First-principles data

1T-manganese ditelluride
functional: LDA+SOC
mean density of states in a window of roughly ±0.2 eV centred on EF: 0.840 states/eV per atom
maximum spin magnetic moment on a single atom: 2.782 μ_B
largest single-atom μ_orb (magnitude): 0.070 μ_B
experiment: MnTe2 (pyrite, Pa-3): ordered moment 5 μB (for Mn)

CaCo2Ga2 (I4/mmm)
functional: HISS+SOC
remark: doubtful: it relaxed to a cell whose proportions differ from the given one's by over 8%
V/N: 16.4 A^3/atom